DFT results

According to DFT-PBEsol, the Ge1 O4 Si1 (001) surface in No. 14 (t_film = 7.0 Å) has a theoretical Eg^dir of 2.923 eV.
According to MACE-MPA-0 (machine-learned potential), a neutral vacant vanadium site (site 1 of 2) in N1 V1 in No. 194 (32-atom supercell, N-rich conditions) has a formation energy E_f of 0.42 eV.
At the DFT (r2SCAN) level, a neutral ruthenium-on-tantalum antisite defect in Nb1 Ru4 Ta1 Ti2 in No. 166 (32-atom simulation cell, with respect to the elemental phases) shows a formation energy E_f of 1.05 eV.
At the hybrid DFT (HSE06) level, the Cu2 Ga1 O4 Sc1 (11-20) surface in No. 164 (t_film = 4.6 Å) shows an electron affinity of 2.80 eV.
According to DFT-PBE, C3 Ta1 Ti2 in No. 71 has a heat of formation of -0.87 eV/atom.
According to DFT-PBE, Al4 La3 O12 Y1 in No. 229 (remark: doubtful: the cell and its end members may not have kept one structure) has a mixing energy relative to LaAlO3 and YAlO3 in the Pm-3m structure of 3.341 meV atom⁻¹.
At the optB88-vdW level, a neutral vacant indium site in In1 N4 Sc2 Y1 in No. 12 (32 atoms per supercell) (remark: doubtful: the moment doesn't fit the electron count, so bands are partly filled on this k-mesh) shows a total magnetic moment per cell of 0.868 Bohr magnetons and a largest single-site spin moment (m_max) of 0.146 Bohr magnetons.
According to DFT-PBEsol, the Mn2 O7 V2 (110) surface in No. 12 (t_film = 5.0 Å) has an E_surf of 0.60 J m-2.